DFT results

compound  case  method  remark  result
amorphous gallium zinc oxide with an atomic Ga:Zn ratio of 1:2  Zn atom (neighbours O at 1.93, 1.95, 1.98 and 2.16 Å; H at 1.85 Å; nearest metal Zn at 2.77 Å; 1.85 Å from the defect) at interstitial H (charge 0; as H on metal; nearest metals Zn at 1.9 Å, Zn at 1.9 Å, Zn at 2.8 Å, Ga at 2.9 Å and Ga at 3.4 Å)  DFT-r2SCAN  a learned potential made the glass; the structure isn't a minimum in HSE06; the isotropic part lacks core polarization; this form is never the stable one in HSE06  isotropic part of the ⁶⁷Zn hyperfine interaction -48.0 MHz; smallest-magnitude ⁶⁷Zn A-tensor principal component -35.0 MHz; ⁶⁷Zn HFC tensor principal value of intermediate magnitude -47.6 MHz; ⁶⁷Zn hyperfine coupling Azz (largest-magnitude principal value) -61.5 MHz
amorphous InGaZnO4  Zn atom (neighbours O at 1.88, 1.90 and 2.02 Å; H at 1.73 Å; nearest metal Zn at 2.71 Å; 1.73 Å from the defect) at interstitial H (charge 0; as H on metal; nearest metals Zn at 1.7 Å, Zn at 1.7 Å, Ga at 3.1 Å, Ga at 3.2 Å and Zn at 3.4 Å)  LAK on r2SCAN geometries  a learned potential made the glass; the structure isn't a minimum in HSE06; the isotropic part lacks core polarization; this form is never the stable one in HSE06  isotropic part of the ⁶⁷Zn hyperfine interaction -33.7 MHz; smallest-magnitude ⁶⁷Zn A-tensor principal component -24.0 MHz; ⁶⁷Zn HFC tensor principal value of intermediate magnitude -29.0 MHz; ⁶⁷Zn hyperfine coupling Azz (largest-magnitude principal value) -48.1 MHz
amorphous In-Zn oxide (In:Zn = 1:3)  Zn atom (neighbours O at 1.93, 1.93, 1.99 and 2.04 Å; nearest metal Zn at 2.69 Å; 2.54 Å from the defect) at interstitial H (charge 0; as H on metal; nearest metals Zn at 1.7 Å, Zn at 2.1 Å, Zn at 2.5 Å, Zn at 2.8 Å and Zn at 3.1 Å)  HSE06 on r2SCAN geometries  a learned potential made the glass; the structure isn't a minimum in HSE06; the isotropic part lacks core polarization; this form is never the stable one in HSE06  isotropic part of the ⁶⁷Zn hyperfine interaction -9.2 MHz; smallest-magnitude ⁶⁷Zn A-tensor principal component -8.3 MHz; ⁶⁷Zn HFC tensor principal value of intermediate magnitude -9.3 MHz; ⁶⁷Zn hyperfine coupling Azz (largest-magnitude principal value) -10.0 MHz
amorphous In-Ga-Zn-O (In:Ga:Zn = 1:3:2)  Zn atom (neighbours O at 1.89, 1.90 and 1.94 Å; nearest metal Zn at 2.94 Å; 1.88 Å from the defect) at an O vacancy (charge +1; the missing O was bonded to 1 In, 1 Ga and 2 Zn; nearest metals Ga at 1.6 Å, Zn at 1.9 Å, Zn at 2.3 Å, In at 2.7 Å and Ga at 3.5 Å)  HSE06 on r2SCAN geometries  not checked against measurements; a learned potential made the glass; the isotropic part lacks core polarization; this form is never the stable one in HSE06  isotropic part of the ⁶⁷Zn hyperfine interaction 25.3 MHz; smallest-magnitude ⁶⁷Zn A-tensor principal component 17.9 MHz; ⁶⁷Zn HFC tensor principal value of intermediate magnitude 21.4 MHz; ⁶⁷Zn hyperfine coupling Azz (largest-magnitude principal value) 36.5 MHz
amorphous In-Ga-Zn-O (In:Ga:Zn = 1:3:6)  Zn atom (neighbours O at 1.96, 2.01, 2.16 and 2.20 Å; H at 1.73 Å; nearest metal Ga at 3.09 Å; 1.73 Å from the defect) at an O vacancy holding one H (charge 0; as H on metal; the missing O was bonded to 1 Ga and 2 Zn; nearest metals Ga at 1.7 Å, Zn at 1.8 Å, Zn at 2.2 Å, Zn at 2.6 Å and Ga at 3.2 Å)  HSE06 on r2SCAN geometries  not checked against measurements; a learned potential made the glass; the isotropic part lacks core polarization; this form is never the stable one in HSE06  isotropic part of the ⁶⁷Zn hyperfine interaction 37.9 MHz; smallest-magnitude ⁶⁷Zn A-tensor principal component 33.2 MHz; ⁶⁷Zn HFC tensor principal value of intermediate magnitude 34.4 MHz; ⁶⁷Zn hyperfine coupling Azz (largest-magnitude principal value) 46.0 MHz
amorphous indium zinc oxide with an atomic In:Zn ratio of 1:1  Zn atom (neighbours O at 1.87, 1.90 and 2.03 Å; nearest metal In at 2.80 Å; 1.8 Å from the defect) at an O vacancy (charge +1; the missing O was bonded to 1 In and 2 Zn; nearest metals Zn at 1.8 Å, In at 2.0 Å, Zn at 2.3 Å, Zn at 3.4 Å and Zn at 3.5 Å)  DFT-r2SCAN  not checked against measurements; a learned potential made the glass; the isotropic part lacks core polarization; this form is never the stable one in HSE06  isotropic part of the ⁶⁷Zn hyperfine interaction 108 MHz; smallest-magnitude ⁶⁷Zn A-tensor principal component 96.0 MHz; ⁶⁷Zn HFC tensor principal value of intermediate magnitude 101 MHz; ⁶⁷Zn hyperfine coupling Azz (largest-magnitude principal value) 127 MHz
amorphous gallium zinc oxide with an atomic Ga:Zn ratio of 1:5  Zn atom (neighbours O at 1.86, 1.93 and 1.96 Å; nearest metal Ga at 2.52 Å; 2.68 Å from the defect) at an O vacancy holding one H (charge 0; as H on metal; the missing O was bonded to 1 Ga and 3 Zn; nearest metals Ga at 1.7 Å, Zn at 2.2 Å, Zn at 2.3 Å, Zn at 2.7 Å and Zn at 3.3 Å)  HSE06 on r2SCAN geometries  not checked against measurements; a learned potential made the glass; it may ionize in a larger cell; the isotropic part lacks core polarization; this form is never the stable one in HSE06  isotropic part of the ⁶⁷Zn hyperfine interaction 134 MHz; smallest-magnitude ⁶⁷Zn A-tensor principal component 119 MHz; ⁶⁷Zn HFC tensor principal value of intermediate magnitude 123 MHz; ⁶⁷Zn hyperfine coupling Azz (largest-magnitude principal value) 159 MHz
amorphous indium zinc oxide with an atomic In:Zn ratio of 1:5  Zn atom (neighbours O at 1.96, 1.98, 2.01 and 2.12 Å; H at 1.76 Å; nearest metal Zn at 2.68 Å; 1.76 Å from the defect) at interstitial H (charge 0; as H on metal; nearest metals Zn at 1.7 Å, Zn at 1.8 Å, Zn at 2.9 Å, Zn at 3.2 Å and Zn at 3.2 Å)  DFT-r2SCAN  a learned potential made the glass; the isotropic part lacks core polarization; this form is never the stable one in HSE06  isotropic part of the ⁶⁷Zn hyperfine interaction -38.1 MHz; smallest-magnitude ⁶⁷Zn A-tensor principal component -27.6 MHz; ⁶⁷Zn HFC tensor principal value of intermediate magnitude -33.0 MHz; ⁶⁷Zn hyperfine coupling Azz (largest-magnitude principal value) -53.6 MHz
amorphous Ga-Zn oxide (Ga:Zn = 1:1)  Zn atom (neighbours O at 1.95, 2.00, 2.07 and 2.14 Å; nearest metal Ga at 2.98 Å; 4.01 Å from the defect) at an O vacancy (charge +1; the missing O was bonded to 2 Ga and 1 Zn; nearest metals Ga at 1.5 Å, Ga at 2.0 Å, Zn at 2.1 Å, Ga at 3.3 Å and Ga at 3.4 Å)  HSE06 on r2SCAN geometries  not checked against measurements; a learned potential made the glass; the isotropic part lacks core polarization; this form is never the stable one in HSE06  isotropic part of the ⁶⁷Zn hyperfine interaction 9.9 MHz; smallest-magnitude ⁶⁷Zn A-tensor principal component 9.2 MHz; ⁶⁷Zn HFC tensor principal value of intermediate magnitude 9.4 MHz; ⁶⁷Zn hyperfine coupling Azz (largest-magnitude principal value) 11.0 MHz
amorphous gallium zinc oxide with an atomic Ga:Zn ratio of 2:1  Zn atom (neighbours O at 1.92, 1.97, 2.01 and 2.45 Å; nearest metal Zn at 2.93 Å; 3.8 Å from the defect) at an O vacancy holding one H (charge 0; as H on metal; the missing O was bonded to 2 Ga and 1 Zn; nearest metals Zn at 1.8 Å, Ga at 1.8 Å, Ga at 2.4 Å, Ga at 3.0 Å and Ga at 3.3 Å)  DFT-r2SCAN  not checked against measurements; a learned potential made the glass; the isotropic part lacks core polarization; this form is never the stable one in HSE06  isotropic part of the ⁶⁷Zn hyperfine interaction -12.7 MHz; smallest-magnitude ⁶⁷Zn A-tensor principal component -12.2 MHz; ⁶⁷Zn HFC tensor principal value of intermediate magnitude -12.8 MHz; ⁶⁷Zn hyperfine coupling Azz (largest-magnitude principal value) -13.2 MHz
amorphous In-Ga-Zn-O (In:Ga:Zn = 2:1:2)  Zn atom (neighbours O at 1.95, 1.97 and 2.04 Å; nearest metal Zn at 2.82 Å; 1.81 Å from the defect) with the most spin in its sphere at an O vacancy (charge +1; the missing O was bonded to 2 In and 2 Zn; nearest metals Zn at 1.8 Å, Zn at 1.9 Å, In at 2.2 Å, In at 2.6 Å and Ga at 3.3 Å)  LAK on r2SCAN geometries  not checked against measurements; a learned potential made the glass; it may ionize in a larger cell; the isotropic part lacks core polarization; this form is never the stable one in HSE06  isotropic part of the ⁶⁷Zn hyperfine interaction 223 MHz; smallest-magnitude ⁶⁷Zn A-tensor principal component 212 MHz; ⁶⁷Zn HFC tensor principal value of intermediate magnitude 215 MHz; ⁶⁷Zn hyperfine coupling Azz (largest-magnitude principal value) 241 MHz
amorphous gallium zinc oxide with an atomic Ga:Zn ratio of 5:1  Zn atom (neighbours O at 1.86, 1.89 and 1.91 Å; nearest metal Zn at 2.89 Å; 1.98 Å from the defect) at an O vacancy (charge +1; the missing O was bonded to 2 Ga and 2 Zn; nearest metals Ga at 1.8 Å, Zn at 2.0 Å, Zn at 2.2 Å, Ga at 2.3 Å and Ga at 3.2 Å)  HSE06 on r2SCAN geometries  not checked against measurements; a learned potential made the glass; the isotropic part lacks core polarization; this form is never the stable one in HSE06  isotropic part of the ⁶⁷Zn hyperfine interaction 19.7 MHz; smallest-magnitude ⁶⁷Zn A-tensor principal component 13.5 MHz; ⁶⁷Zn HFC tensor principal value of intermediate magnitude 16.1 MHz; ⁶⁷Zn hyperfine coupling Azz (largest-magnitude principal value) 29.4 MHz
amorphous In-Ga-Zn oxide (In:Ga:Zn = 2:1:3)  Zn atom (neighbours O at 1.90, 1.92 and 1.94 Å; nearest metal In at 2.64 Å; 3.81 Å from the defect) at an O vacancy (charge +1; the missing O was bonded to 3 In and 1 Zn; nearest metals In at 2.3 Å, In at 2.4 Å, Zn at 2.5 Å, In at 2.8 Å and Ga at 3.0 Å)  LAK on r2SCAN geometries  not checked against measurements; a learned potential made the glass; the isotropic part lacks core polarization; this form is never the stable one in HSE06  isotropic part of the ⁶⁷Zn hyperfine interaction 16.9 MHz; smallest-magnitude ⁶⁷Zn A-tensor principal component 2.8 MHz; ⁶⁷Zn HFC tensor principal value of intermediate magnitude 9.7 MHz; ⁶⁷Zn hyperfine coupling Azz (largest-magnitude principal value) 38.2 MHz
amorphous In-Ga-Zn-O (In:Ga:Zn = 3:1:2)  metal with the most spin at interstitial H (charge 0; with a neutral H atom or a hole on O)  HSE06 on r2SCAN geometries  a learned potential made the glass; the isotropic part lacks core polarization; such forms are almost never the stable ones; most sites ionize in HSE06  isotropic ⁶⁷Zn hyperfine coupling (mean over 8 sites where that is Zn) -42.0 MHz; isotropic ⁶⁷Zn hyperfine coupling (lowest of 8 sites where that is Zn) -94.0 MHz; isotropic ⁶⁷Zn hyperfine coupling (highest of 8 sites where that is Zn) -2.0 MHz; scatter (1σ) of the isotropic ⁶⁷Zn hyperfine coupling (over 8 sites where that is Zn) 29 MHz
amorphous In-Ga-Zn oxide (In:Ga:Zn = 1:1:4)  Zn atom (neighbours O at 1.93, 1.95 and 1.99 Å; nearest metal Zn at 2.89 Å; 1.93 Å from the defect) at an O vacancy (charge +1; the missing O was bonded to 4 Zn; nearest metals Zn at 1.8 Å, Zn at 1.9 Å, Zn at 2.0 Å, Zn at 2.3 Å and Ga at 3.5 Å)  HSE06 on r2SCAN geometries  not checked against measurements; a learned potential made the glass; the isotropic part lacks core polarization; this form is never the stable one in HSE06  isotropic part of the ⁶⁷Zn hyperfine interaction 96.0 MHz; smallest-magnitude ⁶⁷Zn A-tensor principal component 88.0 MHz; ⁶⁷Zn HFC tensor principal value of intermediate magnitude 90.0 MHz; ⁶⁷Zn hyperfine coupling Azz (largest-magnitude principal value) 111 MHz
amorphous In-Ga-Zn-O (In:Ga:Zn = 1:1:2)  Zn atom (neighbours O at 1.95, 1.98 and 2.11 Å; nearest metal Zn at 2.73 Å; 2.84 Å from the defect) with the most spin in its sphere at an O vacancy holding one H (charge 0; as H on metal; the missing O was bonded to 1 Ga and 2 Zn; nearest metals Ga at 1.8 Å, Zn at 2.1 Å, Zn at 2.7 Å, Zn at 2.8 Å and Zn at 3.7 Å)  HSE06 on r2SCAN geometries  not checked against measurements; a learned potential made the glass; it may ionize in a larger cell; the isotropic part lacks core polarization; this form is never the stable one in HSE06  isotropic part of the ⁶⁷Zn hyperfine interaction 450 MHz; smallest-magnitude ⁶⁷Zn A-tensor principal component 441 MHz; ⁶⁷Zn HFC tensor principal value of intermediate magnitude 442 MHz; ⁶⁷Zn hyperfine coupling Azz (largest-magnitude principal value) 469 MHz